At the rMGGAC level, the (110) face of Ag4 Au1 in #87 (thickness t = 4.5 Å) shows a work function of 3.9 eV.
At the r2SCAN+rVV10 level, Pb$_{Sn}$ in Au6 Pd1 Sn1 in #187 (1 out of 6) shows a DOS within ~0.4 eV of E$_F$ of 0.309 states/eV per atom.
At the HISS level, a (110) film of Al2 Bi1 Sb1 (thickness: approx. 9 Å) shows a calculated E$_g$ of 1.3 eV.
At the DFT-HSE06 level, a neutral O vacancy (site 1 of 6) in BaLaZnNbO6 in P1 (40-atom cell) shows a largest atomic shift in the host crystal of 0.699 Å.
According to DFT-PBEsol, In2 S3 Se1 Zn1 in #8 has a bulk modulus B$_0$ of 42 GPa.
At the DFT-r2SCAN level, Sn$_{W}$ in strontium tungsten oxide in #15 (1 out of 4) shows a cell spin magnetic moment of 2 Bohr magnetons and a largest single-site spin moment (m$_{max}$) of 0.784 Bohr magnetons.
According to HSE12s, Cl$_{O}$ (site 2 of 6) in Nb1 O8 Ti3 in #25 (1 out of 16) has a DOS within ~0.4 eV of E$_F$ of 0.190 states/eV per atom.
According to DFT-HSE06, Fe3Al in Immm (remark: doubtful: it relaxed to a cell whose proportions differ from the given one's by over 8%) has a total magnetic moment per atom of 2.0 μ_B/atom. When Fe3Al (Fm-3m) is measured, the saturation moment per atom is 1.3 μB.
According to DFT-HSE06, V$_{Cd}^{0}$ (site 2 of 3) in ordered Cd$_{0.75}$Hg$_{0.25}$Te in #156 (32 atoms per supercell) has a calculated max. energy gap near E$_F$ of 0.961 eV and a calculated E$_{gap}$ (HOMO-LUMO) of 0.000 eV. Measurements on Cd0.75Hg0.25Te (alloy, F-43m) find an optical gap of 1.15 eV (film, electrodeposited as x = 0.72, annealed at 300 C with Hg loss, optical absorption).
At the r2SCAN+D3(BJ) level, a sheet of Ag1 Ga1 P2 S6 in #5 (2-layer-thick film) shows a calculated E$_g$ of 1.5 eV.
According to SOGGA, B$_{i}^{0}$ in Mo2 Ta1 in #164 (36 atoms per supercell) has a DOS within ~0.4 eV of E$_F$ of 0.538 states/eV per atom.
At the DFT-HSE06 level, the (010) face of Mo2 Ta3 W3 in #71 (thickness t = 11.3 Å) shows a work function of 4.9 eV.
At the vdW-DF2 level, Mg4YPt5 in P4/mmm shows a DOS within ~0.4 eV of E$_F$ of 0.312 states/eV per atom.
At the MS2 level, Sr substituting for Yb in Yb4As3 in I-43d (1 in 16) shows a DOS within ~0.4 eV of E$_F$ of 0.629 states/eV per atom.
At the DFT (LDA) level, the (001) face of Au1 Pd2 in #15 (thickness t = 4.6 Å) shows a work function of 5.8 eV.
According to DFT-HSE06, the (110) face of ordered MgIn$_{0.8}$Al$_{0.2}$ in #123 (thickness t = 4.5 Å) has a calculated E$_g$ of 0.0 eV.